Computed values

Within RPBE on r²SCAN geometries, Be migration by the vacancy mechanism in RuAl (Pm-3m) (on Al's site, paired with a vacancy of Al, rich limits set by the pure elements or spontaneous vacancies, ignoring other compounds) (remark: the same calculation in r2SCAN missed its lab check; an upper bound; the vacancy wasn't relaxed in its final electronic state; diffusion in real samples may be far faster) is found to have an activation energy of diffusion with equilibrium vacancies, Ru-rich of 5.02 eV and an activation energy of diffusion with equilibrium vacancies, Al-rich of 6.29 eV.

Vacancy-assisted K migration in tetragonal niobium trialuminide (I4/mmm) (Al-site species + V_Al pair, chemical-potential range cut off by elemental precipitation or spontaneous vacancies, stability against other compounds not imposed) was studied in optB86b-vdW on r²SCAN geometries (remark: the same calculation in r2SCAN missed its lab check; an upper bound; diffusion in real samples may be far faster), where its activation energy of diffusion with equilibrium vacancies, Nb-rich equals 3.06 eV and its activation energy of diffusion with equilibrium vacancies, Al-rich equals 3.62 eV.

Vacancy-assisted Re migration in hexagonal niobium nitride (P-6m2) (Nb-site species + V_Nb pair, chemical-potential range cut off by elemental precipitation or spontaneous vacancies, stability against other compounds not imposed) was studied in optB86b-vdW on r²SCAN geometries (remark: the same calculation in r2SCAN missed its lab check; diffusion in real samples may be far faster), where its activation energy of diffusion with equilibrium vacancies, Nb-rich equals 6.69 eV and its activation energy of diffusion with equilibrium vacancies, N-rich equals 4.02 eV.

Vacancy-assisted Sn migration in cubic ruthenium monosilicide (Pm-3m) (Sn_Ru + V_Ru start, lowest-energy pair with Sn on the Si site, rich limits from the elemental phases or spontaneous vacancy formation, competing phases ignored) was studied in r2SCAN (remark: this method missed its lab check; may not be converged with the cell's size; an upper bound; diffusion in real samples may be far faster), where its activation energy of diffusion with equilibrium vacancies, Ru-rich equals 3.70 eV and its activation energy of diffusion with equilibrium vacancies, Si-rich equals 3.43 eV.

Within optB86b-vdW on r²SCAN geometries, vacancy-assisted W migration in cubic purple plague (Fm-3m) (Al-site species + V_Al pair, chemical-potential range cut off by elemental precipitation or spontaneous vacancies, stability against other compounds not imposed) (remark: the same calculation in r2SCAN missed its lab check; diffusion in real samples may be far faster) is found to have an activation energy of diffusion with equilibrium vacancies, Au-rich of 2.32 eV and an activation energy of diffusion with equilibrium vacancies, Al-rich of 2.98 eV.

Within RPBE on r²SCAN geometries, vacancy-assisted Nb migration in hexagonal titanium silicon carbide (P63/mmc) (substituting for Si, as a complex with a vacant Si site) (remark: the same calculation in r2SCAN missed its lab check; diffusion in real samples may be far faster) is found to have an activation energy of diffusion with equilibrium vacancies, referenced to bulk Si of 3.01 eV.

Within PBEsol on r²SCAN geometries, Pt migration by the vacancy mechanism in Ru2Al3 (I4/mmm) (starting from Pt on Al's site and a vacancy of Al, whose lowest pair has Pt moved to Ru's site, rich limits set by the pure elements or spontaneous vacancies, ignoring other compounds) (remark: the same calculation in r2SCAN missed its lab check; an upper bound; diffusion in real samples may be far faster) is found to have an activation energy of diffusion with equilibrium vacancies, Ru-rich of 2.74 eV and an activation energy of diffusion with equilibrium vacancies, Al-rich of 3.86 eV.

Vacancy-assisted Cd migration in cubic nickel disilicide (Fm-3m) (Si-site species + V_Si pair, chemical-potential range cut off by elemental precipitation or spontaneous vacancies, stability against other compounds not imposed) was studied in r2SCAN (remark: this method missed its lab check; an upper bound; diffusion in real samples may be far faster), where its activation energy of diffusion with equilibrium vacancies, Ni-rich equals 1.38 eV and its activation energy of diffusion with equilibrium vacancies, Si-rich equals 1.55 eV.

Within PBEsol on r²SCAN geometries, vacancy-assisted Au migration in trigonal Al3Ni2 (P-3m1) (Ni-site species + V_Ni pair, chemical-potential range cut off by elemental precipitation or spontaneous vacancies, stability against other compounds not imposed) (remark: the same calculation in r2SCAN missed its lab check; the whole cell distorts, so it may depend on the cell's size; an upper bound; diffusion in real samples may be far faster) is found to have an activation energy of diffusion with equilibrium vacancies, Ni-rich of 4.65 eV and an activation energy of diffusion with equilibrium vacancies, Al-rich of 3.09 eV.

Within RPBE on r²SCAN geometries, Zr migration by the vacancy mechanism in IrO2 (P42/mnm) (on Ir's site, paired with a vacancy of Ir, rich limits set by the pure elements or spontaneous vacancies, ignoring other compounds) (remark: the same calculation in r2SCAN missed its lab check; a structure wasn't relaxed in its final electronic state; diffusion in real samples may be far faster) is found to have an activation energy of diffusion with equilibrium vacancies, Ir-rich of 6.25 eV and an activation energy of diffusion with equilibrium vacancies, O-rich of 4.43 eV.

Vacancy-assisted Os migration in cubic nickel monoaluminide (Pm-3m) (Ni-site species + V_Ni pair, chemical-potential range cut off by elemental precipitation or spontaneous vacancies, stability against other compounds not imposed) was studied in RPBE on r²SCAN geometries (remark: the same calculation in r2SCAN missed its lab check; diffusion in real samples may be far faster), where its activation energy of diffusion with equilibrium vacancies, Ni-rich equals 4.52 eV and its activation energy of diffusion with equilibrium vacancies, Al-rich equals 3.48 eV.

Within RPBE on r²SCAN geometries, vacancy-assisted Ag migration in cubic zirconium carbide (Fm-3m) (Zr-site species + V_Zr pair, chemical-potential range cut off by elemental precipitation or spontaneous vacancies, stability against other compounds not imposed) (remark: the same calculation in r2SCAN missed its lab check; a lower resting form isn't counted; an upper bound; a lower path may be missing; diffusion in real samples may be far faster) is found to have an activation energy of diffusion with equilibrium vacancies, Zr-rich of 7.54 eV and an activation energy of diffusion with equilibrium vacancies, C-rich of 6.66 eV.